Computed values

crystal	symmetry	system	functional	remark	result
gas-phase dissociation SiMe2I2 → SiMeI2 + CH3	-	-	r²SCAN-D4//ωB97X-D3(BJ)	not checked against measurements	bond dissociation energy at 0 K 3.44 eV
strontium-doped ZrO2 in the polar Pca2_1 phase, Sr on 6.25% of cation sites with compensating V_O on 3.12% of O sites	-	(111) film at 0% biaxial strain, one quasi-random Zr30Sr2O62 cell	r²SCAN+rVV10	-	density 5.886 g/cm³; effective polar phonon frequency 293 cm-1
amorphous InGaZnO4 with a low mass density of 5.53 g cm⁻³	-	In atom (neighbours O at 2.04, 2.05, 2.17, 2.35 and 2.52 Å; nearest metal Zn at 3.05 Å; 2.82 Å from the defect) at an O vacancy (charge +1; the missing O was bonded to 3 In and 1 Ga; nearest metals Ga at 2.2 Å, In at 2.3 Å, In at 2.4 Å, In at 2.8 Å and In at 3.0 Å)	HSE06 on r²SCAN geometries	not checked against measurements; a learned potential made the glass; this method's Ga and In couplings were 30 to 70% too small in two measured radicals; the isotropic part lacks core polarization; this form is never the stable one in HSE06	isotropic ¹¹⁵In hyperfine coupling 85.0 MHz; principal ¹¹⁵In hyperfine value (smallest in size) 65.0 MHz; principal ¹¹⁵In hyperfine value (middle in size) 69.0 MHz; principal ¹¹⁵In hyperfine value (largest in size) 121 MHz
*N2H4 + *Br → *NH2NH + *HBr step over N-terminated ε-phase TaN(10-11)	-	-	rev-vdW-DF2	-	N-H distance in the transition state (breaking bond) 2.68 Å; H-Br distance in the transition state (forming bond) 1.50 Å; magnitude of the transition state's imaginary frequency (rigid slab) 93 cm-1; net Bader charge on the adsorbate in the transition state -0.63 e; zero-point correction to the forward barrier -0.21 eV
the gas-phase reaction Al(C2H5)2(CH3) → Al(C2H5)(CH3) + C2H5	-	-	ωB97M-V//PBE0-D3(BJ)	not checked against measurements	reaction enthalpy at 298 K 329.7 kJ/mol
C-type yttrium oxide	-	interstitial N atom	DD-RSH-CAM	a lower state may be missing; a further charge may be stable; this method missed its lab check	highest stable charge 3 e
amorphous Ta2O5	-	reaction Ta-O + H2O → Ta-OH + H-O of one molecule with one Ta-O bond, at one 2.06 Å bond picked for a low transition state, with the attacked Ta bonded to 5 O, and the leaving O to 2 Ta at an angle of 139° to the bond, before the molecule comes	r²SCAN+rVV10	a learned potential made the glass	Bader charge of the attacked Ta 2.92 e; Bader charge of the leaving O -1.13 e
amorphous InGaZnO_x (In/Ga/Zn molar ratio 1/1/4)	-	O atom (bonded to 1 In and 2 Zn; 3.11 Å from the defect) at interstitial H (charge -1; as a hydroxyl; nearest metals Zn at 2.2 Å, Zn at 2.3 Å, In at 2.5 Å, Zn at 2.7 Å and Zn at 2.9 Å)	r2SCAN meta-GGA	not checked against measurements; a learned potential made the glass; metals trap two of the electrons, and in HSE06 such forms are almost never as stable as charge +1; includes a lasting rearrangement of the glass; without the cell's charged background, about 0.2 eV higher per unit of positive charge; with the core hole its sign may differ	initial-state O 1s binding-energy shift (relative to its element's mean in the defect-free film) -0.34 eV; initial-state O 1s binding-energy shift (relative to the same atom without the defect) 0.30 eV
gaseous WCl5(SH)	-	name: pentachloro(sulfanyl)tungsten	ωB97M-V//ωB97X-D3(BJ)	-	W 5d share of the extra electron's orbital in the relaxed anion 65 %; Cl 3p share of the extra electron's orbital in the relaxed anion 30 %; root-mean-square radius of the extra electron's orbital in the relaxed anion 1.8 Å
fluorine-terminated m-ZrO2(-111) with a F surface density of 18.0 nm⁻²	-	reaction Zr(hfac)3* + F* → Zr vacancy + ZrF(hfac)3(g) at a top Zr atom (originally bonded to already come out onto the surface, 6.4 Å from its site, and has 6 F), in a rebuilt form of the surface, 1.33 nm² cell	HSE06-D3(BJ)//r²SCAN+rVV10	not checked against measurements; crowded by its periodic images; the surface has many rebuilt forms, and lower ones may exist; the surface is metastable, as it has a lower form	desorption energy of the etch product 2.92 eV
clean Mo(110)	-	bis(tert-butylimido)bis(dimethylamido)molybdenum adsorbed on a full inhibitor layer of 3-hexyne (bound by hexyne → C6H9* + ½ H2; 3.3 per nm²), less one molecule per cell,, 1.54 nm² cell, gas at 10 Pa	transition-state theory on rev-vdW-DF2//r²SCAN+rVV10	not checked against measurements; with estimated vibrations	log10 of the equilibrium fractional coverage by the intact molecule, ignoring reactions (250 °C) -9.1
YIrSi3	I4mm, no. 107	r2SCAN structure	LAK	-	mean Fermi velocity 7.31 ×10⁵ m/s
AlN(0001) with 75% of the surface Al atoms bearing NH2 and 25% bearing NH3	-	Mo(CO)6 adsorbed, 1.00 nm² cell	ωB97M-V//r²SCAN+rVV10	not checked against measurements; the polar slab has an unscreened field	molecular adsorption energy (negative if bound) -0.51 eV
tetragonal (P42/nmc) ZrO2 with Ge on 3.12% of the cation sites and uncompensated vacancies on 1.56% of the O sites	-	stress-free, one quasi-random Zr31GeO63 cell	r²SCAN+rVV10	not checked against measurements	Hill bulk modulus 184 GPa; Hill shear modulus 62 GPa
c-CCHCHCHCH on NiAl(110) with mixed Al/Ni termination	-	-	r²SCAN+rVV10//rev-vdW-DF2	the same calculation in rev-vdW-DF2 missed its lab check	formation energy (against CH4(g) and H2(g)) 6.66 eV
gas-phase reaction e + POF → PO + F⁺ + 2e	-	-	r²SCAN-D4//ωB97X-D3(BJ)	not checked against measurements	thermochemical threshold energy at 0 K 23.10 eV
ferroelectric orthorhombic hafnium oxide	-	Y-on-Hf substitution, net spin 1 μB at charge 0 and 0 μB at charge -1	HISS	the same atoms are lower as another defect; such values missed their lab check	relaxation energy (charge 0, from the geometry of charge -1) 1.24 eV; Huang Rhys factor (charge 0, from the geometry of charge -1) 39; effective phonon energy (charge 0, along the 0/-1 configuration coordinate) 26 meV; relaxation energy (charge -1, from the geometry of charge 0) 1.43 eV; Huang Rhys factor (charge -1, from the geometry of charge 0) 44; effective phonon energy (charge -1, along the 0/-1 configuration coordinate) 28 meV
Mg(NH2OH)(OH)(H2O)4⁺ (aq)	-	octahedral, singlet, ligand bound by 1 amine N, protonated at O on N; ligand, in any protonation state: hydroxylamine	B3LYP-D4/C-PCM with no outer waters	-	highest harmonic wavenumber 3839 cm-1
ferrite (iron)	-	substitutional Ag impurity	DFT (PBEsol)	the same calculation in RPBE missed its lab check	isotropic principal value of the elastic dipole (positive if it expands the crystal) 8.7 eV
HF-induced Si–H bond breaking in the SiGe model cluster Si(GeH3)2(OH)–H in water	-	3 further explicit waters, etchant at 1 mol/L, associative path	ωB97M-V/C-PCM//B3LYP-D4	this method missed its lab check	Gibbs energy barrier at 25 °C (largest rise from the reactants or any minimum reached first) 74.6 kJ/mol; log10 of the Eyring rate per bond in s⁻¹ (25 °C, 1 mol/L of etchant) -0.3
NH2/NH-terminated amorphous Si3N4 (4.3 NH2/nm², 4.3 NH/nm²)	-	reaction [CHO2]* + MoO2Cl2 → Cl* + [CHO2]MoO2Cl at a full inhibitor layer of HCOOH (bound by HCOOH + NH2* → CHO2* + NH3; 4.3 per nm²), 1.16 nm² cell	rev-vdW-DF2//r²SCAN+rVV10	not checked against measurements; its edge-sharing tetrahedra may be unusually reactive; one patch of a glass that a learned potential made; the slab has a lower form	reaction energy (from the separated reactants to the separated products) 0.39 eV
gaseous SiClBr	-	name: bromochlorosilylene	r²SCAN-D4//ωB97X-D3(BJ)	not checked against measurements	vertical electron affinity 1.19 eV; adiabatic electron affinity 1.47 eV; anion vertical detachment energy 1.65 eV
gaseous BCl2(StBu)	-	name: (tert-butanethiolato)dichloroborane	ωB97X-D3(BJ)	-	Hirshfeld charge on the B atom 0.10 e; least positive Hirshfeld charge on one Cl atom -0.08 e; most positive Hirshfeld charge on one Cl atom -0.06 e; Hirshfeld charge on the tert-butanethiolato ligand 0.03 e
wurtzite GaN with Ca on 12.5% of the cation sites and Ti on 12.5% of the cation sites	-	stress-free, one quasi-random Ga36Ca6Ti6N48 cell	r2SCAN meta-GGA	not checked against measurements	static permittivity perpendicular to c (at fixed strain) 11.32; static permittivity along c (at fixed strain) 12.94
HCl adsorbed on Si-terminated tetragonal MoSi2(112) precovered with 9.7 N per nm²	-	1.24 nm² cell	RPBE//rev-vdW-DF2	the same calculation in rev-vdW-DF2 missed its lab check on clean surfaces; the surface itself rearranges; an adsorbed state may be short-lived; only a state on top of the layer, and a chemisorbed one may have been missed; the layer has a lower arrangement that the search missed; may include a further rebuilding of the surface	adsorption energy (negative if bound) 0.02 eV
the gas-phase silylation Ir(acac)(CO)2 + SiHCl3 → Ir(SiCl3)(CO)2 + Hacac	-	Hacac: acetylacetone (enol), acac: acetylacetonate	PBE0-D3(BJ)//ωB97X-D3(BJ)	not checked against measurements	reaction enthalpy at 298 K 96.3 kJ/mol
amorphous SiO2 with 4.1 OH per 100 Å² of surface	-	reaction [C2H3O2]* + Ru(tmm)(CO)3 → [C2H3O2]Ru(tmm)(CO)2* + CO (Ru(tmm)(CO)3 = tricarbonyl(trimethylenemethane)ruthenium) at a full inhibitor layer of acetic acid (bound by AcOH + OH* → C2H3O2* + H2O; 3.4 per nm²), 1.45 nm² cell, gas at 10 Pa	transition-state theory on optB88-vdW//r²SCAN+rVV10	not checked against measurements; an unconfirmed saddle; one patch of a glass that a learned potential made; the slab has a lower form; with estimated vibrations	Arrhenius activation energy of the reaction from the adsorbed state (250 °C) 1.75 eV; log10 of the rate constant of the reaction from the adsorbed state in s⁻¹ (250 °C) -4.9; log10 of the reverse rate constant in s⁻¹ (250 °C) 7.8; log10 of the reaction probability per collision (250 °C) -15.9
clean Cu(111)	-	reaction HfCl4 → HfCl3* + Cl* at a full inhibitor layer of 1,2,4-triazole (bound by triazole → C2H2N3* + ½ H2; 5.4 per nm²), 1.48 nm² cell, gas at 10 Pa	transition-state theory on optB88-vdW//r²SCAN+rVV10	not checked against measurements; from a constrained structure, not a true saddle; the inhibitors move aside, over an unknown barrier; the product can fall back, so it assumes a further step that takes 1 s; with estimated vibrations	log10 of the net rate per site in s⁻¹, ignoring competing reactions (150 °C) 1.8; log10 of the net rate per site in s⁻¹, ignoring competing reactions (250 °C) 1.6; log10 of the net rate per site in s⁻¹, ignoring competing reactions (350 °C) 1.4
gaseous W(C6H6)⁺	-	doublet, cation of: (benzene)tungsten	ωB97X-D3(BJ)	-	Hirshfeld charge on the W atom 0.71 e; Hirshfeld charge on the benzene ligand 0.29 e; Hirshfeld spin population on the W atom 0.95; Hirshfeld spin population on the benzene ligand 0.05
H2O/(2×2)-O/Ir(111) with a quarter monolayer of fcc-site O	-	coverage 0.98 per nm², intact	rev-vdW-DF2	-	shortest bond from adsorbate O to surface Ir 2.26 Å
an extra Na atom in organosilicate glass (SiCOH) with CH2 as a quarter of its bridges	-	charge 0, mean over cells' lowest sites	DD-PBE0 on r²SCAN geometries	not checked against measurements; the glass is a bond-switching model; charge or spin leaves the guest in some cells; an electronic state is unsure	solution energy (against a free Na atom) 0.20 eV
SiCl2I* → SiClI* + Cl* on the Si/Ti-terminated C54-TiSi2(131) surface (lattice parameters a < b < c)	-	-	rev-vdW-DF2	the saddle is mainly another motion than the bond's breaking; further bonds break past the saddle	Cl-Si distance in the transition state (breaking bond) 2.30 Å; magnitude of the transition state's imaginary frequency (rigid slab) 34 cm-1; net Bader charge on the adsorbate in the transition state -0.60 e; zero-point correction to the forward barrier 0.00 eV